Formula, Case, Functional, Remark, Bader charge of the reacting O atom at the transition state [e], Bader charge of the reacting H atom at the transition state [e], Bader charge of the reacting Si atom at the transition state [e], Bader charge of the reacting N atom at the transition state [e]
"SiOCH, modeled as methylated amorphous SiO₂ with 2.8 Si-CH₃ and 1.4 OH per nm²", "reaction O-H* + SiMe(NMe2)3 → O-SiMe(NMe2)2* + HNMe2 (SiMe(NMe2)3 = tris(dimethylamino)(methyl)silane), 1.45 nm² cell", r2SCAN+rVV10, one patch of a glass that a learned potential made; the slab may have a lower form, -1.60, 0.48, 3.11, -1.34